HSE06 on r²SCAN geometries predicts that an In atom (with a share of the trapped electrons; neighbours O at 2.11, 2.15 and 2.18 Å; nearest metal In at 2.84 Å; 1.31 Å from the defect) at an O vacancy (charge 0; the missing O was bonded to 3 In and 1 Zn; nearest metals In at 1.3 Å, In at 2.1 Å, Zn at 2.2 Å, In at 2.9 Å and Ga at 3.0 Å) in amorphous form of InGaZnO4 (remark: such values missed their lab check, which had only other elements; a learned potential made the glass; the sign means little, as η is near 1) has a quadrupole coupling C_Q of ¹¹⁵In of 174 MHz and a field-gradient asymmetry η of 0.79.